Calculated properties

crystal; space group; case; functional; remark; result; observed
(010) monoclinic W2Ti2C3 surface; C2/m, no. 12; 7.6 Å slab; r²SCAN+SOC; doubtful: it includes the strain energy of another functional's geometry; surface energy 3.4 J/m2; -
cubic aluminum arsenide; -; As-site Bi, Bi doping level: 6.25%; mBEEF; -; "calculated widest gap near the Fermi level 1.700 eV; calculated gap between filled and empty levels 1.700 eV"; undoped AlAs (F-43m): band gap = 2.17 eV (indirect, approximate)
MgCd2ZnSe4; P-42m; neutral Zn-on-Cd antisite, 32-atom cell, from the pure elements; HSE06; -; defect formation energy -0.2 eV; -
LaRhPdP2; -; (100) film, about 8 Å thick (on the ordered crystal's own axes), with Y for the outermost La; PBEsol; -; "mean distance to the nearest neighbour 2.466 Å; height between the outermost atoms 6.678 Å; distance from a replaced site to the nearest atom of the rest of the film 2.818 Å"; -